DFT results

DFT-PBEsol predicts that monoclinic InAlO<sub>3</sub> (#12) (under uniaxial strain of +3% in the [001] direction) has a maximum first-shell Al–neighbour separation r<sub>max</sub> of 1.816 Å and a strain averaged over the two transverse directions of -0.903 %.